Formula & Symmetry & Case & Functional & Remark & Result \\
\hline
gas-phase dissociative ionization e⁻ + SbH2Ph → SbHPh⁺ + H + 2 e⁻ & - & - & r²SCAN-D4//ωB97X-D3(BJ) & not checked against measurements & E$_{th}$ (thermochemical, 0 K) 10.07 eV \\
SiH$_{3}$ adsorbed on Mo(110) already carrying 1.7 (CH$_{3}$)$_{3}$CN adsorbates per square nanometre & - & 1.75 nm² cell & optB88-vdW//rev-vdW-DF2 & the same calculation in rev-vdW-DF2 missed its lab check on clean surfaces; an adsorbed state may be short-lived; the clean surface's cell may differ in width & change in adsorption energy relative to the clean surface (positive = weaker binding) -0.10 eV \\
CHNH* on Co/Si-terminated CoSi(100) & - & - & RPBE//rev-vdW-DF2 & the same calculation in rev-vdW-DF2 missed its lab check & formation energy relative to CH$_{4}$(g), NH$_{3}$(g) and H$_{2}$(g) 1.82 eV \\
I & Immm, No. 71 & r2SCAN structure, axes a < b < c & HSE06 & without dispersion, so weakly bound layers or chains may lie too far apart; the lattice has imaginary phonons at 295 K in one or more functionals & Sharvin conductance per unit area through the (111) plane 0.600 ×10¹⁵ S/m² \\
rutile-phase TiO$_{2}$ with 1 substitutional Zr on the Ti sublattice per 8-formula-unit supercell & - & (101) film clamped to the lattice of MoO2, space group P1, the ideal rutile cell's axes, single domain at 0 K and fixed strain & r²SCAN+rVV10 with PBEsol's Born charges and ε∞ & this method missed its lab check; for one orientation of the dopants; the cell is polar, so this may be a frozen ferroelectric's response; r2SCAN+rVV10 missed a lab check of how strain shifts anatase's soft mode; undoped rutile TiO2 comes out much too soft & field-induced polarization perpendicular to the film at 1 MV/cm, for the softer field polarity 12.97 μC/cm²; electrostatic energy density stored at 1 MV/cm in the dielectrically softer direction along the film normal 6.53 J/cm³ \\
baddeleyite (ZrO$_{2}$) & - & ($\mathrm{Ge_{Zr}}$–$\mathrm{O_{i}}$) defect complex, charge 0, on the O site with 4 Zr at 2.15 to 2.27 Å, atom: O with 1 O at 1.44 Å, 1 Ge at 1.91 Å and 2 Zr at 2.26 to 2.66 Å, part of the defect & r2SCAN & - & net Bader charge on O in the ground state -0.70 e \\
bare Si(100), with buckled dimers (p(2×2)) & - & Ta atom (in Cl4Ta; bonded to 4 Cl, and to Si of the surface) of reacted TaCl5 (split into Cl4Ta (on Si) and Cl (on Si)), coverage 0.85 per nm² & HSE06 ΔSCF on r²SCAN+rVV10 geometries & its lab check passed, but had no case like this; its calibration, in a metal, may not carry over; other products may be lower; less sure, as electrons probably drifted into a level that the hole pulls down; less sure for a transition metal in a compound & Ta 4f7/2 core ionization energy (relative to the vacuum level of the surface with no adsorbate, calibrated using one experimental peak) 30.23 eV \\
gaseous WOCl4 & - & - & PBE0-D3(BJ) & - & static dipole moment 0.58 D; HOMO level -8.94 eV; calculated HOMO/LUMO gap, ΔE(H-L) 4.01 eV; zero-point vibration energy 23.2 kJ mol⁻¹; S°(298 K) 383 J/(mol K) \\
amorphous 3:1:1 indium-gallium-zinc oxide & - & O atom (bonded to 2 In and 1 Ga; 3.46 Å from the defect) at an O vacancy (charge 0; the missing O was bonded to 3 In; nearest metals In at 1.9 Å, In at 1.9 Å, In at 2.0 Å, Ga at 3.5 Å and In at 3.8 Å) & r2SCAN & such values missed their lab check; a learned potential made the glass & nuclear quadrupole coupling constant C_Q of ¹⁷O 3.97 MHz; electric-field-gradient (EFG) asymmetry η 0.75 \\
a free-standing (100) film of 2 cation layers cut from antipolar orthorhombic (Pbca) HfO2 & - & indexed on a 10.0 × 5.2 × 5.0 Å cell, bare & LDA on r²SCAN+rVV10 geometries & not checked against measurements & surface energy (mean of both faces) 2.00 J m⁻²; excess energy over the monoclinic bulk crystal (space group P21/c) 1666.8 meV per cation; energy of the parent bulk crystal relative to the bulk monoclinic (P21/c) phase 28.9 meV per cation; magnitude of the vacuum potential step across the slab 0.00 eV \\
gaseous Ru(MeCp)⁻ & - & triplet, anion of: (methylcyclopentadienyl)ruthenium & B2GP-PLYP-D3(BJ)//ωB97X-D3(BJ) & a ground state's spin is unsure & E$_{el}$(quintet) − E$_{el}$(triplet) 0.21 eV \\
isolated neutral Kr–Bi atom pair & - & lowest electronic state found & scalar-relativistic r²SCAN & - & HOMO eigenvalue at an interatomic distance of 3.75 Å -5.39 eV \\
bare (100) face of TiN & - & reaction Si(nPr)Cl3 → Si(nPr)Cl2* + Cl* (Si(nPr)Cl3 = trichloro(propyl)silane), 1.16 nm² cell, gas at 10 Pa & transition-state theory on rev-vdW-DF2//r²SCAN+rVV10 & this method missed its lab check on sticking probabilities; the product can fall back, so it assumes a further step that takes 1 s & log10 of net reaction events per site per second at 150 °C, disregarding competing reactions 2.2; log10 of net reaction events per site per second at 250 °C, disregarding competing reactions 1.7; log10 of net reaction events per site per second at 350 °C, disregarding competing reactions -0.5; log10 of net reaction events per site per second at 450 °C, disregarding competing reactions -2.4 \\
gaseous [AlF3]2 & - & - & PBE0-D3(BJ) & - & minimum Al-F distance from the central atom to a ligand 1.627 angstrom; longest Al-F bond length, centre to ligand 1.799 angstrom; intrinsic atomic orbital charge on the central Al 1.73 e; q(Al) of the central atom from Bader analysis 2.59 e; spacing between the two central atoms 2.738 angstrom \\
clean W(110) & - & surface W atom (bonded to H and 10 W; level with the adsorbate-free surface's top heavy atom; one of 6 alike) beside reacted AsH3 (split into As (on W) and 3 × H (on W)), coverage 0.88 per nm² & RPBE ΔSCF on r²SCAN+rVV10 geometries & its lab check passed, but had no case like this; other products may be lower & E$_{B}$(W 4f7/2) (E$_{F}$ = 0, calibrated to one experimental line) 31.19 eV; ΔE$_{B}$(W 4f7/2) relative to the substrate line -0.20 eV \\
interstitially incorporated Cu in amorphous Ni$_{50}$Ta$_{50}$ & - & relaxed from the largest voids, mean over sites & r2SCAN & this method missed its lab check; a learned potential made the glass; other atoms move most in some hops; single hops understate the barrier to diffusion & E$_{m}$ of the easiest single hop 1.60 eV \\
one F atom replacing one O atom in amorphous In-Ga-Zn oxide (In:Ga:Zn atomic ratio 1:4:1) & - & at an O site originally bonded to Ga at 1.80 Å, Ga at 1.81 Å, Ga at 2.03 Å, Fermi level at the conduction band minimum, against ½F2 and ½O2 & HISS & a learned potential made the glass; not checked against measurements; one site in one model; the ion has left its site, so it's more like an interstitial near a neutral vacancy & E^f (q = -1) 0.30 eV \\
EtSH adsorbed on Ge(100)-(2×1), with one OH and one H on each dimer, and every OH on the same side of the row & - & coverage 0.78 per nm², intact & HSE06-D3//r²SCAN+rVV10 & not checked against measurements & E$_{ads}$ (negative for stable adsorption) -0.63 eV \\
amorphous 2:1:1 indium-gallium-zinc oxide & - & Ga atom (bonded to 4 O; 3.40 Å from the defect) at an O vacancy (charge +2; the missing O was bonded to 2 In and 1 Zn; nearest metals In at 2.5 Å, In at 2.5 Å, Zn at 2.6 Å, Ga at 2.7 Å and Ga at 3.4 Å) & r2SCAN & such values missed their lab check; a learned potential made the glass & ⁷¹Ga C_Q 11.5 MHz; electric-field-gradient (EFG) asymmetry η 0.11 \\
gas-phase reaction Al(CH3CH(CH3)O)(CH3)2 + cyclo[CH2SiH2CH2SiH2] → Al(CH2SiH2CH2SiH2OCH(CH3)2)(CH3)2 & - & second reactant: a molecular model of a carbosilane ring of two Si; surface modeled: a low-k organosilicate & PW6B95-D3(BJ)//ωB97X-D3(BJ) & not checked against measurements; the new group bends back onto the metal, which a surface may not allow; the bond is only partly broken in the product & enthalpy of reaction at 298 K -124.6 kJ mol⁻¹ \\
gaseous WH2(HCOO)Cp & - & - & ωB97X-D3(BJ) & - & electric dipole magnitude 1.80 D \\
one K atom on free-standing graphene with a four-atom hole (one C and its three neighbours) whose 6 rim atoms each carry one H & - & - & HSE06+rVV10 on r²SCAN+rVV10 geometries & the same calculation in r2SCAN+rVV10 missed its lab check & binding strength at the deepest site, measured from the isolated atom (positive if bound) 1.84 eV; energy at the top of the pass-through barrier, relative to the atom far from the sheet -0.31 eV; relative energy of the deepest site (zero: adatom on pristine sheet) -0.51 eV; energy of the penetration transition state referenced to the adatom on the pristine sheet 1.02 eV \\
InGaZnO$_{4}$ in the amorphous phase & - & Zn atom (bonded to 5 O; 3.93 Å from the defect) at interstitial H (charge +1; as a hydroxyl; nearest metals Zn at 2.5 Å, Ga at 2.5 Å, In at 2.6 Å, In at 3.4 Å and In at 3.4 Å) & HSE06 on r²SCAN geometries & such values missed their lab check; a learned potential made the glass & nuclear quadrupole coupling constant C_Q of ⁶⁷Zn 14.4 MHz \\
the aqueous reaction CH3C(O)OOH + Ge(SiH3)3(SiH2OH) → CH3COOH + Ge(SiH3)3(OSiH2OH) & - & undissociated molecules at 1 mol/L in pure water, no explicit solvent & DLPNO-CCSD(T)/CBS//B3LYP-D4 plus ωB97M-V/SMD solvation & checked against only a few measurements & reaction Gibbs energy Δ$_{r}$G at 25 °C -438.0 kJ mol⁻¹ \\
O vacancy near the amorphous Al$_{2}$O$_{3}$/amorphous InGaZn$_{4}$O$_{7}$ interface & - & 5.2 Å into the amorphous Al2O3 from interface 1, total charge +2, reaction: H in the O vacancy + H on a nearby anion → the vacancy + H2 & r²SCAN + transition-state theory with a kT/h prefactor & one path at one site in one model; an end point may not be fully relaxed; may include a change elsewhere in the stack; more than one step, with one saddle converged; the products have a lower arrangement; not checked against measurements & log10 k$_{r}$ (s⁻¹, ZPE-corrected, T = 125 °C) 9.1; log10 k$_{r}$ (s⁻¹, ZPE-corrected, T = 400 °C) 10.9 \\
SiOCH, modeled as methylated amorphous SiO$_{2}$ with 2.8 Si-CH$_{3}$ and 1.4 OH per nm² & - & HfCl4 adsorbed, 1.45 nm² cell & transition-state theory on optB88-vdW//r²SCAN+rVV10 & not checked against measurements; one patch of a glass that a learned potential made; the slab may have a lower form & Arrhenius E$_{a}$ for molecular desorption at 250 °C 0.92 eV; log10 of the rate constant for non-dissociative desorption in s⁻¹ at 150 °C 5.8; log10 of the rate constant for non-dissociative desorption in s⁻¹ at 250 °C 7.9; log10 of the rate constant for non-dissociative desorption in s⁻¹ at 350 °C 9.3; log10 of the rate constant for non-dissociative desorption in s⁻¹ at 450 °C 10.3 \\
O vacancy near the amorphous Al$_{2}$O$_{3}$/amorphous SiO$_{2}$ interface & - & 1.2 Å into the amorphous Al2O3 from interface 1, at a site bonded to 3 Al & HSE06 & one site in one model & net magnetic moment (spin only) in charge state 0 0.00 μB; shortest distance between Al atoms on opposite sides of the vacancy, charge state 0 2.87 angstrom \\
amorphous Al$_{2}$O$_{3}$ surface with an OH density of 7.2 nm⁻² & - & reaction O-H* + MoCl5 → O-MoCl4* + HCl at a full inhibitor layer of methanethiol (bound by MeSH + OH* → CH3S* + H2O; 4.5 per nm²), 1.11 nm² cell & HSE06-D3(BJ)//r²SCAN+rVV10 & not checked against measurements; one patch of a glass that a learned potential made; the slab has a lower form & E$_{TS}$ relative to the separated reactants 0.52 eV; ΔE‡ (from the adsorbed state) 2.19 eV; ΔE$_{TS}$ = E$_{TS}$(with inhibitor) − E$_{TS}$(without inhibitor), best site on each surface 1.97 eV; adsorbed-product state energy with respect to the isolated reactants -1.04 eV; reaction energy from the separated reactants to the separated products -0.64 eV \\
amorphous InGaO_x (In/Ga = 1/1) & - & In atom (neighbours O at 2.11, 2.19, 2.21, 2.24, 2.28, 2.50 and 2.53 Å; nearest metal In at 3.10 Å; 5.0 Å from the defect) at an O vacancy holding two H (charge +1; as H2; the missing O was bonded to 1 In and 2 Ga; nearest metals Ga at 1.8 Å, In at 2.1 Å, Ga at 3.0 Å, Ga at 3.0 Å and Ga at 3.2 Å) & HSE06 on r²SCAN geometries & not checked against measurements; a learned potential made the glass; it may ionize in a larger cell; this method's Ga and In couplings were 30 to 70% too small in two measured radicals; the isotropic part lacks core polarization; this form is never the stable one in HSE06 & Fermi contact term for ¹¹⁵In 168 MHz; principal value of A(¹¹⁵In) with the smallest magnitude 166 MHz; principal hyperfine parameter A$_{ii}$ of ¹¹⁵In (second largest in magnitude) 166 MHz; largest-magnitude eigenvalue of the In-115 hyperfine matrix 172 MHz \\
(Lu, Nb) co-doped monoclinic Hf$_{0.5}$Zr$_{0.5}$O$_{2}$ (P21/c) with 12.5% Lu and 12.5% Nb on the cation sites & - & stress-free, one quasi-random Hf12Zr12Lu4Nb4O64 cell & r²SCAN+rVV10 & - & density ρ 7.988 g cm⁻³; effective frequency of the polar phonons 337 1/cm \\
the aqueous equilibrium [Ta(HPO4)(OH)3(H2O)2] ⇌ [Ta(HPO4)(OH)4(H2O)]⁻ + H⁺ & - & ligand, in any protonation state: phosphate & r²SCAN-D4/SMD//B3LYP-D4 with 12 explicit outer waters & the same calculation in ωB97M-V/SMD missed its lab check; the method's mean absolute error on like measurements is 2.6 log units & acid ionization constant (pK_a) at 25 °C 6.4 \\
reaction SiBr* → Br* + Si* on Mo/Si-terminated tetragonal MoSi2(110) & - & - & RPBE//rev-vdW-DF2 & - & barrier height from the adsorbed reactant to the transition state 0.06 eV \\